crystal  symmetry  method  result
PrMg2  Fd-3m  r2SCAN  plasma frequency ω_p 3.44 eV; Fermi velocity v_F (rms) 3.63 ×10⁵ m/s; ρλ 16.1 ×10⁻¹⁶ Ω m²
Ca6MgGa5  Cmmm  r2SCAN  plasma frequency ω_p 4.70 eV; Fermi velocity v_F (rms) 6.66 ×10⁵ m/s; ρλ 15.8 ×10⁻¹⁶ Ω m²; min. plasma freq. 3.81 eV; highest plasma frequency ω_p in any direction 5.12 eV; ρλ product along the best axis 13.2 ×10⁻¹⁶ Ω m²
CuAu6Al  I4/mmm  r2SCAN  plasma frequency ω_p 7.05 eV; Fermi velocity v_F (rms) 11.5 ×10⁵ m/s; ρλ 12.1 ×10⁻¹⁶ Ω m²; min. plasma freq. 5.92 eV; highest plasma frequency ω_p in any direction 7.55 eV; ρλ product along the best axis 10.6 ×10⁻¹⁶ Ω m²
Mg2Pd2Pt4P  I4/mmm  r2SCAN  plasma frequency ω_p 3.89 eV; Fermi velocity v_F (rms) 4.67 ×10⁵ m/s; ρλ 17.1 ×10⁻¹⁶ Ω m²; min. plasma freq. 3.85 eV; highest plasma frequency ω_p in any direction 3.98 eV; ρλ product along the best axis 16.7 ×10⁻¹⁶ Ω m²
Zr5Ru6Sb  Immm  r2SCAN  plasma frequency ω_p 2.74 eV; Fermi velocity v_F (rms) 3.35 ×10⁵ m/s; ρλ 24.6 ×10⁻¹⁶ Ω m²; min. plasma freq. 2.03 eV; highest plasma frequency ω_p in any direction 3.25 eV; ρλ product along the best axis 18.2 ×10⁻¹⁶ Ω m²
Yb5Re2O12  C2/m  r2SCAN  plasma frequency ω_p 0.49 eV; Fermi velocity v_F (rms) 0.47 ×10⁵ m/s; ρλ 127 ×10⁻¹⁶ Ω m²; min. plasma freq. 0.20 eV; highest plasma frequency ω_p in any direction 0.67 eV; ρλ product along the best axis 76.0 ×10⁻¹⁶ Ω m²
ScPd5Al4  P4/mmm  r2SCAN  plasma frequency ω_p 6.40 eV; Fermi velocity v_F (rms) 7.30 ×10⁵ m/s; ρλ 9.52 ×10⁻¹⁶ Ω m²; min. plasma freq. 5.29 eV; highest plasma frequency ω_p in any direction 6.90 eV; ρλ product along the best axis 8.38 ×10⁻¹⁶ Ω m²
Sc2Rh3Ir3  Pmmm  r2SCAN  plasma frequency ω_p 5.30 eV; Fermi velocity v_F (rms) 4.02 ×10⁵ m/s; ρλ 8.07 ×10⁻¹⁶ Ω m²; min. plasma freq. 5.07 eV; highest plasma frequency ω_p in any direction 5.52 eV; ρλ product along the best axis 7.49 ×10⁻¹⁶ Ω m²